First-principles data

crystal	system	theory	remark	result
the reaction CH3NH* → CH3* + NH* on Si-terminated hexagonal MoSi2(10-11)	-	RPBE//rev-vdW-DF2	not checked against measurements	reaction energy for separately adsorbed reactants and products -0.37 eV
loss of one H atom from adsorbed SiHCl2 to the Co/Si-terminated CoSi(100) surface, leaving SiCl2* and H*	-	rev-vdW-DF2	not checked against measurements	reaction energy for separately adsorbed reactants and products 0.27 eV
clean Si(001)-2×1, with one Sn atom just under the site	reaction AsH3(g) → AsH2* + H* (dissociative adsorption) at the two atoms of one dimer (bare Si and bare Si), 2.36 nm² cell	RPBE//r2SCAN+rVV10	not checked against measurements	energy change on going from the separated reactants to the product -1.86 eV
bare ruthenium(0001)	reaction MoO2Cl2 → MoO2Cl* + Cl* at a full inhibitor layer of trimethoxy(propyl)silane (bound by Si(nPr)(OMe)3 → SiC6H15O3* + ½ H2; 1.9 per nm²), less one molecule per cell,, 1.57 nm² surface unit cell	rev-vdW-DF2//r2SCAN+rVV10	not checked against measurements	energy change of reaction from isolated reactants to adsorbed products -3.54 eV
bare tungsten(110)	reaction Ru(EtCp)2 → C14H17Ru* + H* (by C-H scission; Ru(EtCp)2 = bis(ethylcyclopentadienyl)ruthenium) at a full inhibitor layer of butanethiol (bound by BuSH → C4H9* + S* + ½ H2; 2.7 per nm²), less one molecule per cell,, 1.48 nm² surface unit cell	rev-vdW-DF2//r2SCAN+rVV10	not checked against measurements; a spectator ligand has slipped on or left its metal; no path to this product was searched	energy change of reaction from isolated reactants to adsorbed products -1.70 eV
hydroxylated monoclinic ZrO2(-111) facet bearing 4.5 bridging OH groups per square nanometer	reaction [C4H11O3P]* + Ru(tmm)(CO)3 → [C4H11O3P]Ru(tmm)(CO)2* + CO (Ru(tmm)(CO)3 = tricarbonyl(trimethylenemethane)ruthenium) at a full inhibitor layer of butylphosphonic acid (bound by BuPO3H2 + OH* → PC4H10O3* + H2O; 4.5 per nm²), less one molecule per cell,, 1.33 nm² surface unit cell	ωB97M-V//r2SCAN+rVV10	not checked against measurements; the reference layer relaxed to a lower form	energy change of reaction from isolated reactants to adsorbed products 1.06 eV; E(separated products) − E(separated reactants) 1.26 eV
reaction ScI3* + AlI2* → AlI3* + ScI2* on the Al/Sc-terminated Al3Sc(111) surface	-	RPBE//rev-vdW-DF2	this method puts whole depositions too far uphill	reaction energy for separately adsorbed reactants and products 0.68 eV
amorphous Si3N4 with 4.3 NH2 and 4.3 NH per nm²	reaction PhSH → SPh* + H* (by S-H scission, opening one of the surface's Si-N bonds; PhSH = benzenethiol), 1.16 nm² cell	HSE06-D3(BJ)//r2SCAN+rVV10	not checked against measurements; its edge-sharing tetrahedra may be unusually reactive; one patch of a glass that a learned potential made; the slab has a lower form	reaction energy from the separated reactants to the adsorbed products, with the surface annealed -0.85 eV
hydroxylated monoclinic HfO2(-111), with 2.3 terminal OH and 2.3 bridging OH per nm²	reaction O-H* + TaCl5 → O-TaCl4* + HCl (first ligand exchange), 1.31 nm² cell	RPBE//r2SCAN+rVV10	not checked against measurements	E(separated products, best site found) − E(separated reactants) -0.44 eV
Ge(111) terminated with one Cl per outermost Ge atom	etch step (*Ge)3GeCl + Cl2(g) → (*Ge)2GeCl2 + *GeCl (Cl2 breaking the Ge-Ge back bond), surface unit cell of 1.25 nm²	rev-vdW-DF2//r2SCAN+rVV10	not checked against measurements; an adsorbed atom ends beneath the surface	reaction energy relative to the separated reactants, at the most favorable site found 0.16 eV
decomposition of surface-bound CH2CC(O)CHCCC to surface-bound CHCC(O)CHCCC and hydrogen adatom on Ir(211)	-	RPBE//rev-vdW-DF2	not checked against measurements	reaction energy for separately adsorbed reactants and products -0.41 eV
reaction Ta((CH3)3CN)(N(CH3)2)2(NH)* → Ta((CH3)3CN)(HN(CH3)2)(N(CH3)2)N* on N-terminated ε-TaN(10-11)	-	rev-vdW-DF2	this method puts whole depositions too far uphill	reaction energy for separately adsorbed reactants and products -0.10 eV
step Al(N(CH3)3)* → Al* + N(CH3)3* on the (110) face of CoAl, Al/Co-terminated	-	optB88-vdW//rev-vdW-DF2	this method puts whole depositions too far uphill	reaction energy for separately adsorbed reactants and products 0.48 eV
reaction Mo((CH3)3CN)* → MoN* + CH3C(CH3)CH3* on Mo/N-terminated β-Mo2N(001)	-	RPBE//rev-vdW-DF2	this method puts whole depositions too far uphill; the program warned about an electronic state	reaction energy for separately adsorbed reactants and products 0.27 eV
hydrogenation of the surface acac ligand to Hacac* by H2O*, leaving OH*, on Rh(111)	Hacac: acetylacetone (enol), acac: acetylacetonate	r2SCAN+rVV10//rev-vdW-DF2	not checked against measurements; the slab's lower magnetic state isn't used	reaction energy for separately adsorbed reactants and products 0.00 eV
Si(100)-(2×1), with one H on each dimer atom	reaction Si-H* + Mo(MeCp)(CO)2(NO) → Si-Mo(CO)2(NO)* + MeCpH (Mo(MeCp)(CO)2(NO) = dicarbonyl(methylcyclopentadienyl)(nitrosyl)molybdenum), 1.18 nm² cell	ωB97M-V//r2SCAN+rVV10	not checked against measurements	energy change of reaction from isolated reactants to adsorbed products 0.81 eV; E(separated products) − E(separated reactants) 1.82 eV; E_des of the gaseous product 1.01 eV
decomposition of CHCC* into CH* + C2* on the Si-terminated (021) facet of TiSi2 in the C49 structure (cell axes a < c < b)	-	r2SCAN+rVV10//rev-vdW-DF2	not checked against measurements	reaction energy for separately adsorbed reactants and products 0.05 eV
amorphous Al2O3 with 7.2 OH per 100 Å² of surface	reaction SiMe(NMe2)3 → SiMe(NMe2)2* + NMe2* (SiMe(NMe2)3 = tris(dimethylamino)(methyl)silane), 1.11 nm² surface unit cell	HSE06-D3(BJ)//r2SCAN+rVV10	not checked against measurements; one patch of a glass that a learned potential made; other bonds change too; the slab has a lower form	energy change of reaction from isolated reactants to adsorbed products -1.36 eV
the reaction Pt(MeCp)(CH2)(CH3)2* → Pt(MeCp)(CH3)2* + CH2* on Pt(111)	-	optB88-vdW//rev-vdW-DF2	this method puts whole depositions too far uphill	reaction energy for separately adsorbed reactants and products -0.44 eV
*SiH3OCH3 → *CH3O + *SiH3 on the Si-terminated (10-12) facet of TaSi2	-	optB88-vdW//rev-vdW-DF2	not checked against measurements	reaction energy for separately adsorbed reactants and products -0.43 eV
the reaction Cu(hfac)2* → Cu(hfac)* + hfac* on Cu(111)	hfac: hexafluoroacetylacetonate	optB88-vdW//rev-vdW-DF2	this method puts whole depositions too far uphill	reaction energy for separately adsorbed reactants and products 0.16 eV
the reaction PF* → F* + P* on Si-terminated Mo3Si(110)	-	rev-vdW-DF2	not checked against measurements	reaction energy for separately adsorbed reactants and products -1.30 eV
Al–Cl scission in adsorbed Al(N(CH3)2)3Cl yielding surface-bound Al(N(CH3)2)3 and Cl fragments on Al/Ni-terminated NiAl(110)	-	r2SCAN+rVV10//rev-vdW-DF2	this method puts whole depositions too far uphill	reaction energy for separately adsorbed reactants and products -0.27 eV
surface decomposition of SiHF3* to SiHF2* + F* on the Si termination of CoSi2(111)	-	optB88-vdW//rev-vdW-DF2	not checked against measurements	reaction energy for separately adsorbed reactants and products -0.22 eV
ALD surface step Hf(HN(CH3)2)(NH2)* → Hf(NH2)* + HN(CH3)2* on the Hf/N-terminated HfN(100) slab	-	rev-vdW-DF2	this method puts whole depositions too far uphill; the program warned about an electronic state	reaction energy for separately adsorbed reactants and products 0.11 eV
hydrogenated amorphous silicon nitride (SiN:H) with 20% H (modelled as Si44N62H26)	reaction Si-N + HF → Si-F + H-N of one molecule with one Si-N bond, at one 1.86 Å bond picked for a low product, with the attacked Si bonded to 4 N, and the leaving N to 3 Si at angles of 120° and 128° to the bond	r2SCAN on r2SCAN+rVV10 geometries	the same calculation in r2SCAN+rVV10 missed its lab check on reaction energies; the glass is a bond-switching model	overall reaction energy from the free gas molecule and guest-free glass to the product (negative if downhill) -1.83 eV
reaction NbH3Cp2* → NbH3(Cp)* + (Cp)* on Si-terminated NbSi2(10-12)	-	rev-vdW-DF2	this method puts whole depositions too far uphill; the surface itself rearranges	reaction energy for separately adsorbed reactants and products -1.43 eV
bare molybdenum(110)	reaction Mo(MeCp)(CO)2(NO) → O* + C8H7MoNO2* (Mo(MeCp)(CO)2(NO) = dicarbonyl(methylcyclopentadienyl)(nitrosyl)molybdenum) at a full inhibitor layer of butanethiol (bound by BuSH → C4H9S* + ½ H2; 5.9 per nm²), less one molecule per cell,, 1.54 nm² surface unit cell	optB88-vdW//r2SCAN+rVV10	not checked against measurements; the inhibitors move aside, over an unknown barrier	energy change of reaction from isolated reactants to adsorbed products -4.03 eV
reaction Al(EtCp)Cl2* → AlCl2* + (EtCp)* on Al-terminated RuAl(100)	-	r2SCAN+rVV10//rev-vdW-DF2	this method puts whole depositions too far uphill	reaction energy for separately adsorbed reactants and products 0.41 eV
loss of one N atom from adsorbed HCN to the Al/Rh-terminated RhAl(110) surface, leaving CH* and N*	-	optB88-vdW//rev-vdW-DF2	not checked against measurements	reaction energy for separately adsorbed reactants and products 0.59 eV
the reaction Al(CH3)2ClF* → Al(CH3)2F* + Cl* on Al/Ir-terminated IrAl(110)	-	RPBE//rev-vdW-DF2	this method puts whole depositions too far uphill	reaction energy for separately adsorbed reactants and products -0.46 eV
clean Si(001)-(2×1) apart from the reaction site	reaction H* + H* → H2(g) (recombinative desorption) at the two atoms of one dimer (Si-H and Ge-H), surface cell area 2.36 nm²	HSE06-D3(BJ)//r2SCAN+rVV10	not checked against measurements; other bonds change too; the surface rearranged as it relaxed	reaction energy to the separated products 1.62 eV; energy change of reaction up to the adsorbed products 1.51 eV; desorption energy of the gas-phase product 0.11 eV